Simulation summary

## interstitial H in amorphous In-La oxide (In:La = 5:1), charge +1, as a hydroxyl whose O is bonded to In at 2.10 Å, In at 2.29 Å, La at 2.63 Å, with the next O 1.58 Å from H
r²SCAN results
remark: a learned potential made the glass; this method's wavenumbers just missed their lab check
harmonic vibrational frequency of the O-H stretch: 2833 cm⁻¹
O–H bond length: 1.008 angstrom
Bader charge on H: 0.62 e

## (100) surface of β-ZrF4, reaction Zr* + 4 F* + H2O(g) → Zr vacancy + ZrF3(OH)(g) + HF(g) at a top Zr atom (originally bonded to 6 F), 1.54 nm² supercell
HSE06-D3(BJ)//r²SCAN+rVV10 results
remark: r2SCAN+rVV10 missed its lab check on which materials etch
overall ΔE per removed atom: 3.58 eV

## GaN(0001), with NH2 on three in four of the top Ga atoms and NH3 on the rest, after replacing 2.9 NH2 per nm² by Cl, 1.05 nm² cell
HSE06//r²SCAN+rVV10 results
remark: the polar slab has an unscreened field
VBM of the upper half of the slab vs. vacuum: -6.55 eV
conduction band minimum of the slab's upper half relative to vacuum: -2.30 eV

## reaction Co(Me-amd)2* → Co(Me-amd)* + Me-amd* on Si-terminated CoSi2(111) precovered with 5.4 CH3 per nm², 1.49 nm² cell, Me-amd: N,N'-dimethylacetamidinate
harmonic transition-state theory on RPBE//rev-vdW-DF2 results
remark: the barrier may be far too high, as the path may not begin at the reactant's lowest pose; the surface itself rearranges; the barrier may be far too high, as the top wasn't joined to the reactant; no saddle, as the path falls straight to the products; may be too fast, as any rise to the separated fragments isn't counted
log10 of the reactive sticking coefficient at 300 °C, neglecting site blocking by the layer: -22.4

## gas-phase dissociation InCl3(OMe2) → InCl3 + Me2O
CCSD(T)//ωB97X-D3(BJ) results
remark: not checked against measurements
bond strength (BDE, 0 K): 1.09 eV

## surface reaction CFO_ads → CF_ads + O_ads on single-crystal Pt(111)
RPBE//rev-vdW-DF2 results
activation energy from the adsorbed reactant: 2.63 eV

## substitutional C on an O site near the amorphous SiO2/amorphous InGaZnO4 interface, 5.4 Å deep in a-InGaZnO4, measured from interface 1
HISS results
remark: one site in one model; the glass itself may hold the carrier; includes a wider rearrangement of the stack; an unsure charge correction; its depth differs with its charge; the same calculation in HSE06 missed its lab check
defect level (+4/+2) above E_V of a-InGaZnO4: 3.42 eV

## Si0.5Ge0.5(100)-(2×1), with one F on each dimer atom, etch step F2(g) → F (on a further Si) + F (on the site's own Si), with the surface's Ge-Si and Si-Ge parted (the first reaction of F2 near the Si-Si back bond of (*Ge)(*Si)SiF2; once the site has reacted with 1 F2), at a site with one Si that starts bonded to F at 1.59, F at 1.59, Si at 2.34 and Ge at 2.38 Å, 1.22 nm² cell
RPBE//r²SCAN+rVV10 results
remark: r2SCAN+rVV10 missed its lab check on barriers; another bond may react more easily; one random arrangement of the alloy; the saddle may be that of another motion
forward barrier from the adsorbed state: 0.03 eV
transition state energy E_TS referenced to the free reactants: 0.22 eV
reverse barrier: 6.31 eV
largest energy rise from any state to a later one on the reaction profile (overall barrier): 0.22 eV

## inward diffusion of N at the C49-TiSi2(021) surface terminated by Si, axes a < c < b, 1.2 N atoms/nm², from its most stable site up to 2.37 Å deep to that 2.37 to 4.73 Å deep
r²SCAN+rVV10 on rescaled rev-vdW-DF2 geometries results
remark: not checked against measurements; the real surface would probably be partly covered by its own adatoms
overall energy barrier without zero-point correction: 1.68 eV

## reaction Al(CH3CH(CH2)CH3)2(Me-amd)* → Al(CH3CH(CH2)CH3)(Me-amd)* + CH3CH(CH2)CH3* on Al-terminated NiAl(100), Me-amd: N,N'-dimethylacetamidinate
r²SCAN+rVV10//rev-vdW-DF2 results
remark: this method puts whole depositions too far uphill
reaction energy relative to isolated adsorbed species, without coadsorbate interactions: -0.88 eV

## beta-Ga2O3 in C2/m, In on Ga's site next to interstitial Li, charge +1, on the Ga site with 6 O at 1.94 to 2.07 Å, atom: O with 1 Li at 1.81 Å, 2 Ga at 1.86 to 2.02 Å and 1 In at 2.12 Å, 1.8 Å from the defect
PBEsol ΔSCF on r²SCAN geometries results
remark: such values missed their lab check
O 1s core-level shift relative to the same site in the perfect crystal: 0.47 eV
O 1s core-level shift with respect to the site-averaged pristine bulk value: 0.25 eV

## N dangling bond (backed by three Ga) with added OH near the interface of Si3N4 on the polar faces of GaN, interface 2 (Si3N4 on N-polar GaN(000-1)), 1.0 Å into the GaN
HSE06 results
remark: one site in one model; shallow levels aren't counted; a lower structure may be missing; a nearby site is lower; a lower state of another sort isn't counted; its depth differs with its charge
energetically favoured charge state with E_F at the top of the GaN valence band: 1 e
stable charge state at the CBM of GaN: 0.00 e

## amorphous In-Ga-Zn oxide (In:Ga:Zn = 1:3:2), O atom (bonded to 1 In, 1 Ga and 2 Zn; 3.88 Å from the defect) at interstitial H (charge -1; as a hydroxyl; nearest metals Zn at 2.3 Å, Zn at 2.4 Å, Ga at 2.6 Å, In at 2.6 Å and In at 3.0 Å)
r²SCAN results
remark: not checked against measurements; a learned potential made the glass; metals trap two of the electrons, and in HSE06 such forms are almost never as stable as charge +1; without the cell's charged background, about 0.2 eV higher per unit of positive charge; with the core hole its sign may differ
O 1s binding energy shift in the initial-state approximation, relative to the O mean in the pristine film: 0.42 eV
O 1s binding energy shift without final-state effects, relative to the same atom in the absence of the defect: 0.09 eV

## OH-terminated amorphous InGaZnO4 (6.9 OH nm⁻²), band of the rock of CH2 bonded to C and N (mixed with the rock of CH3 bonded to C; the lower in wavenumber of 2 such; 2 modes per cell) at the reacting site before the step O-H* + O-SiH2(NEt2)* → (O)2SiH2* + HNEt2 (earlier: SiH2(NEt2)2 binds at O-H and loses NEt2 as HNEt2), 1.2 nm² surface cell
rev-vdW-DF2 results
remark: such values missed their lab check in r2SCAN+rVV10; one small patch, and a learned potential made the glass
ω_harm (intensity-weighted mean): 771 cm⁻¹

## YCl2⁻ + NiPr2 channel of dissociative attachment to YCl2(NiPr2) in the gas phase
ωB97M-V//ωB97X-D3(BJ) results
remark: not checked against measurements
thermochemical threshold at 0 K: 2.38 eV

## amorphous Si4O5N2, reaction Si-O + H2 → Si-H + H-O of one molecule with one Si-O bond, at one 1.65 Å bond picked for a low transition state and for a low product, with the attacked Si bonded to 2 O and 2 N, and the leaving O to 2 Si at an angle of 91° to the bond
r²SCAN+rVV10 results
remark: barely checked against measurements; a learned potential made the glass; other bonds change too; probably about 0.2 eV too low, to judge by coupled cluster on molecules
TS energy (relative to the isolated molecule and bare glass): 1.34 eV
transition-state energy above the molecule's lowest state beside the bond: 0.82 eV

## a Ga vacancy near the interface of pseudomorphic Al0.5Ga0.5N on GaN(0001), 4.1 Å into the Al0.5Ga0.5N from interface 1, the Ga face, (0001), of GaN against Al0.5Ga0.5N, at a site bonded to 4 N
HSE06 results
remark: one site in one model; the defect moves or rebonds away from this site; a broken-symmetry spin state; this method missed its lab check
U_eff (q = +2): -0.67 eV
U_eff (q = +1): 0.30 eV

## gaseous SnH3(NiPr2), name: (diisopropylamido)trihydridotin
binary-encounter-Bethe (BEB) theory on G0W0 levels//ωB97X-D3(BJ) results
remark: not checked against measurements
peak position of the electron-impact ionization cross section: 70 eV

## P42/nmc-phase ZrO2 whose cation sites are 6.25% Al and whose anion sites are 3.12% H, fully relaxed, single Zr30Al2O62H2 SQS
r²SCAN results
remark: not checked against measurements
mean electronic dielectric constant: 4.97

## clean Ru(0001), C atom (in C2H6N; bonded to 3 H and N; one of 2 alike) of reacted Ta(NMe2)5 (split into C8H24N4Ta (on Ru) and C2H6N (on Ru)), surface concentration Γ = 0.99 nm⁻²
r²SCAN ΔSCF on r²SCAN+rVV10 geometries results
remark: not checked against measurements; other products may be lower
C 1s XPS chemical shift vs. C bonded to 3 H and N in gas-phase Ta[N(CH3)2]5 (adsorbate-free surface work function added): -0.27 eV

## monoclinic ZrO2, complex of a Ti dopant on a Zr site and a Si dopant on a Zr site, charge +1, spin 1/2, about C1 symmetry, nucleus: Zr with 7 O at 2.02 to 2.46 Å, 2.12 Å from the atom with the most spin
PBEsol on HSE06 geometries results
remark: a lower, rearranged state exists; the isotropic part is numerically unsure by about 3 MHz; the isotropic part lacks core polarization
⁹¹Zr isotropic hyperfine coupling constant: 9.11 MHz

## tetragonal TiAl3 in I4/mmm, Be diffusion by exchange with a vacancy, replacing aluminum, with an aluminum-site vacancy as its partner
optB86b-vdW on r²SCAN geometries results
remark: the same calculation in r2SCAN missed its lab check
diffusion activation energy at constant vacancy concentration: 0.97 eV

## ordered Hf0.5Zr0.5O2 in Pc, O self-interstitial, M_tot = 0 μ_B at q = 0, M_tot = 1 μ_B at q = -1
DD-r²SCAN results
remark: a lower electronic state was found; one charge is never the lowest (negative U); from an extrapolated curve; such barriers missed their lab check, and real ones can be far lower
ΔE_b for electron capture, q = 0 (classical, from potential energy curves along the configuration coordinate): 0.05 eV
nonradiative electron capture barrier in the Marcus approximation, charge state 0 before capture: 0.01 eV

## bare rutile GeO2(110), ordered monolayer of the phosphonic acid C4H11O3P (R-PO(OH)2 → RPO3H* + H*, R = butyl, H* on a surface anion), 2.8 molecules per nm², 1 per cell
r²SCAN+rVV10 on rev-vdW-DF2 geometries results
remark: this kind of calculation missed its lab check; sensitive to the slab's thickness; such changes were mostly too negative
change in work function after coating, taken as the vacuum-level step with band bending neglected: -2.42 eV